Calculated properties

r2SCAN meta-GGA predicts that Rh₂CrSi (Cmcm) has an avg. Bader vol. (Rh) of 16.4 Å3, an avg. Bader vol. (Cr) of 10.2 Å3 and an avg. Bader vol. (Si) of 10.3 Å3.

r2SCAN meta-GGA gives Pd₁₂Ga₃Sb (P4/mmm) a spectral reflectance R(λ) at 450 nm of 64 %, a spectral reflectance R(λ) at 550 nm of 63 %, a spectral reflectance R(λ) at 633 nm of 63 % and a spectral reflectance R(λ) at 650 nm of 64 %.

r2SCAN meta-GGA predicts that RbCoTiS₃ (P2₁/m) has an average Rb Bader charge of 0.83 e, an average Co Bader charge of 0.61 e, an average Ti Bader charge of 1.81 e and an average S Bader charge of -1.08 e.

r2SCAN meta-GGA gives Sc₆IrAl₅ (Cmmm) an interband contribution to ε2 at 0.5 eV of 28, an interband contribution to ε2 at 0.75 eV of 34, an interband contribution to ε2 at 1 eV of 34, an interband contribution to ε2 at 1.25 eV of 33, an interband contribution to ε2 at 1.5 eV of 36 and an interband contribution to ε2 at 2 eV of 25.

r2SCAN with spin–orbit coupling predicts that RaCaMgAs₂ (Cmc2₁) has a VB spin splitting of 23 meV, a valence-band spin-splitting constant of 0.36 eV Å and a conduction-band spin splitting of 0.00 meV.

r2SCAN meta-GGA gives SrAgIn3 (Cmcm) a real part ε1 of the complex permittivity for 633 nm light of -4.9 and an imaginary part of the relative permittivity at 633 nm of 17.

r2SCAN meta-GGA predicts that TiNi₃Pt₄ (I4/mmm) has a Ti 3d orbital occupancy per atom of 2.8, a titanium 3d band centre (filled states only, Fermi level at zero) of -3.07 eV, a Ni 3d orbital occupancy per atom of 8.8, a nickel 3d band centre (filled states only, Fermi level at zero) of -1.97 eV, a Pt 5d orbital occupancy per atom of 9.0 and a platinum 5d band centre (filled states only, Fermi level at zero) of -3.93 eV.

r2SCAN+rVV10 predicts that SmGaSb₂ (C222₁) has a density of states at the Fermi level with spin-orbit coupling of 0.20 per eV per atom.

r2SCAN+rVV10 shifted to the HSE06 gap gives C₁₄H₁₆N₂O₆S₂ (P2₁/c) a long-wavelength index of refraction of 1.74, a high-frequency relative permittivity of 3.04, a refractive index n (λ = 589 nm) of 1.79, a long-wavelength birefringence of 0.138, a birefringence at a wavelength of 589 nm of 0.160 and a reciprocal dispersive power of 22.

r2SCAN+rVV10 gives Ba2AgInTe5 (Cmc21) a mh* along a of 0.39 m0, a hole effective mass along [001] of 1.4 m0 and a hole effective mass along the b axis of 32 m0.

r2SCAN meta-GGA gives WCr₂Al (Fm3̄m) a bare intraband plasma frequency ħω_p of 1.73 eV, a lowest bulk plasmon energy of 21.79 eV, an opaque-surface solar absorptance α_sol of 48 %, a visible light transmittance of a 10 nm film of 19 % and an average interband ε₂ between 800 and 2500 nm of 24.

r2SCAN meta-GGA predicts that Nd₃Ni₆Si₂ (Im3̄m) has a bare intraband plasma frequency ħω_p of 1.47 eV, a lowest bulk plasmon energy of 14.77 eV, a plasmonic FOM (−Re ε/Im ε) at 633 nm of 0.53, an opaque-surface solar absorptance α_sol of 39 %, a visible light transmittance of a 10 nm film of 26 % and an average interband ε₂ between 800 and 2500 nm of 45.

HSE06 hybrid DFT predicts that Rb₄PuO₅ (I4) has a computed lowest direct bandgap of 3.07 eV.

r2SCAN meta-GGA gives V₂CrRu₃ (Cmmm) a PDOS(EF) of vanadium 3d orbitals per eV per atom of V of 0.89, a PDOS(EF) of chromium 3d orbitals per eV per atom of Cr of 1.28 and a PDOS(EF) of ruthenium 4d orbitals per eV per atom of Ru of 0.52.

r2SCAN meta-GGA predicts that Ba14SrPt (Amm2) has a V/N of 60.9 Å³/atom.

r2SCAN with spin–orbit coupling gives C13H15ClN2O4 (P-1) a r2SCAN Eg w/ SOC of 1.85 eV.

r2SCAN meta-GGA predicts that GdNi₂Ga₃ (P6/mmm) has an avg. Bader vol. (Gd) of 17.4 Å3, an avg. Bader vol. (Ni) of 14.1 Å3 and an avg. Bader vol. (Ga) of 15.8 Å3.

r2SCAN+rVV10 gives CaPb₂SnBr₈ (P2/m) a computed lowest direct bandgap of 3.04 eV and a computed SOC-corrected band gap of 2.17 eV.

r2SCAN+rVV10 gives Cs₄PtAs₂ (R3̄m) a magnitude of the Pt spin magnetic moment with spin-orbit coupling of 0.47 μB and a magnitude of the As spin magnetic moment with spin-orbit coupling of 0.18 μB.

r2SCAN meta-GGA gives ScZr₂ (C2/m) a Sc 3d orbital occupancy per atom of 1.8, a scandium 3d band centre (filled states only, Fermi level at zero) of -1.03 eV, a Zr 4d orbital occupancy per atom of 3.1 and a zirconium 4d band centre (filled states only, Fermi level at zero) of -1.26 eV.

r2SCAN with spin–orbit coupling gives Na₄ThW₄O₁₆ (I4₁/a) a VB spin splitting of 0.00 meV, a valence-band spin-splitting constant of 0.00 eV Å, a conduction-band spin splitting of 0.00 meV and a SOC-induced spin-splitting parameter α (conduction band) of 0.00 eV Å.

r2SCAN meta-GGA gives BaCuSi₂ (Pmmn) a wavelength of the dip in R(λ) of 670 nm and a reflectance at the local minimum of the reflection spectrum of 40 %.

r2SCAN+rVV10 gives InSbS₃ (C2/m) a rate of change of the band gap with pressure of -49.7 meV/GPa, a computed dE_g/d ln V of 1.54 eV, a computed derivative of the smallest direct gap with respect to ln V of 0.33 eV and a bulk modulus of elasticity of 31.1 GPa.

r2SCAN meta-GGA predicts that 119Sn Mössbauer spectroscopy of perovskite calcium tin oxide has a Sn isomer shift relative to CaSnO₃ or SnO₂ of 0.07 mm/s, a quadrupole splitting ΔEQ of Sn of 0.15 mm/s, a Sn-site Vzz of -1.63 ×10²¹ V/m² and an EFG asymmetry (Sn) of 0.95.

r2SCAN+rVV10 predicts that TlAuBr₂ (C2/m) has a computed lowest direct bandgap of 2.58 eV and a computed SOC-corrected band gap of 2.00 eV.

r2SCAN meta-GGA gives chalcopyrite BeGeP₂ a m*_DOS (electrons) of 0.61 m0, an effective conduction band density of states (300 K) of 1.2e+19 cm^-3, an energy difference between the first and second conduction bands of 0.00 eV, a mh* of 0.37 m0, a mh* (DOS) of 1.0 m0 and an effective valence band density of states (300 K) of 2.6e+19 cm^-3.

r2SCAN with spin–orbit coupling predicts that Ba2InTaO6 (Fm-3m) has a r2SCAN Eg w/ SOC of 4.75 eV.

r2SCAN meta-GGA gives Sc2MnGa3 (Fmmm) a maximum spin moment within an atomic sphere of 3.59 μB.

r2SCAN meta-GGA predicts that YScZr (C2/m) has a ħω_p of 2.36 eV, a Fermi velocity vF (rms) of 2.28 ×10⁵ m/s, a resistivity–mean free path product (ρλ) of 21.5 ×10⁻¹⁶ Ω m², a lowest plasma frequency ωp of 1.80 eV, a Drude plasma energy (maximum over directions) of 3.07 eV and a product of bulk resistivity and mean free path (ρ0λ) along the optimal axis of 13.8 ×10⁻¹⁶ Ω m².

r2SCAN meta-GGA predicts that KPbInF6 (Imma) has an E(VB) − E(VB−1) of 0.45 eV.

r2SCAN meta-GGA predicts that B1 scandium monosulphide has an optical absorption per unit volume of a small spherical particle in water between 400 and 700 nm of 58 μm²/μm³ and an optical absorption per unit volume of a small spherical particle in water between 700 and 1350 nm of 3.3 μm²/μm³.

r2SCAN+U gives Cs₂CaU₂O₇ (I4/mmm) a magnitude of the U spin magnetic moment with spin-orbit coupling of 0.80 μB.